Calculated properties

r²SCAN predicts that the Cu_Ta substitutional defect at the (11-22) twin boundary in WC-type TaN (solute at its minimum-energy site, area per solute 0.84 nm²) has a shortest Cu-N distance from the solute of 1.87 Å, a shortest Cu-Ta distance from the solute of 2.48 Å, a Bader charge of the Cu solute of -0.09 e, a Hirshfeld magnetic moment of the Cu solute of 0.00 μB and a Voronoi volume of the Cu solute of 17.2 Å³. LAK ΔSCF on r2SCAN geometries gives an O atom (bonded to 1 Ti at 1.84 Å and 1 Ta at 1.92 Å with an angle of 153°; 3.5 Å from the defect's centre; 2.0 Å into the amorphous Ta2O5 from the electrode's outer plane) at interstitial H (2.4 Å into the amorphous Ta2O5 from the electrode's outer plane) in a stack of amorphous Ta2O5 capacitor with TiN(001) electrodes and 5.2 excess O atoms per nm² (remark: atoms' shifts narrowly missed their lab check; one small model of the interface; the oxide's binding energies are probably too high) a core-level O 1s binding energy (from the Fermi level, calibrated to one measured line) of 530.06 eV. r2SCAN+rVV10 predicts that an AbbA BccB-stacked parallel GaSe bilayer (P = 1 GPa along the layer normal, ABC notation starting at the bottom, uppercase for anion sites) (remark: not checked against measurements) has an interlayer spacing between the facing atomic planes of 3.130 Å, an electrostatic potential step (vacuum above minus below) of -25.9 mV, an interlayer shear mode of rigid layers of 16.3 cm-1, an interlayer breathing mode of rigid layers of 31.0 cm-1, a mean electrostatic potential at the upper layer's atoms minus the lower's of -26.9 mV and an electron transfer from the lower layer to the upper of 1.01 ×10¹² cm⁻². LDA predicts that a single CuInP2S6-type layer of CuInP2Se6 (ε_biaxial = -2%, homogeneous +P to −P switching, clamped cell) (remark: not checked against measurements) has a switching barrier of 13.37 meV per 10-atom cell. rev-vdW-DF2//r2SCAN+rVV10 predicts that the reaction La(tfac)2* + F* → La vacancy + LaF(tfac)2(g) (tfac = trifluoroacetylacetonate) at a top La atom (originally bonded to 9 F) on (0001)-oriented LaF3 surface (lateral cell area of 1.33 nm²) (remark: not checked against measurements; a state may be metastable) has a desorption energy of the etch product of 4.69 eV. r2SCAN+rVV10//rev-vdW-DF2 gives *CH3C → *CH2C + *H over Ir(100) (remark: not checked against measurements) a reaction energy (each species adsorbed separately) of 0.00 eV. r2SCAN+rVV10 gives the reaction O-WCl4* + AlEt3 → O-WEtCl3* + AlEt2Cl (ligand swap with a co-reactant; following O-H* + WCl5 → O-WCl4* + HCl; the grafted W is bonded to one O and one OH of the surface) on hydroxylated α-cristobalite SiO2(101) with 4.9 single silanols per nm² (1.63 nm² slab cell) (remark: not checked against measurements; a lower path may exist) an activation barrier (from the adsorbed state) of 0.17 eV, a transition-state energy (relative to the separated reactants) of -1.15 eV, a reverse barrier (from the adsorbed products) of 0.94 eV and an overall barrier (largest rise from any state to a later one, desorption included) of 1.30 eV. r²SCAN predicts that an O atom (bonded to 1 In and 2 Ga; 3.96 Å from the defect) at interstitial H (charge -1; as a hydroxyl; nearest metals Ga at 2.5 Å, Zn at 2.7 Å, In at 2.7 Å, Ga at 3.0 Å and In at 3.0 Å) in a-In–Ga–Zn–O with cation ratio In:Ga:Zn = 1:4:1 (remark: such values missed their lab check; a learned potential made the glass; it may ionize in a larger cell; metals trap two of the electrons, and in HSE06 such forms are almost never as stable as charge +1; includes a lasting rearrangement of the glass) has a quadrupole coupling C_Q of ¹⁷O of 2.91 MHz and a field-gradient asymmetry η of 0.12.